Computed values

Calculations on Mg₃In₂SnTe₈ (space group P4̄, #81) with r2SCAN+rVV10 yield a magnetic moment of 0.00 μB/atom. With r2SCAN+rVV10, we obtain for Td-tungsten ditelluride a mean atomic volume of 26.3 Å³ per atom. With r2SCAN+U (on a learned potential's structures, which DFT didn't relax again where its forces were small, with any size correction from that potential's own relaxations), we obtain for pyrochlore lanthanum dititanate (ion: O, by: vacancy, directions: 3) a 3D percolation barrier for vacancy-mediated O migration of 0.39 eV. Calculations on LiCaPd (space group P4/nmm, #129) with r²SCAN yield a mean atomic volume of 20.9 Å³ per atom.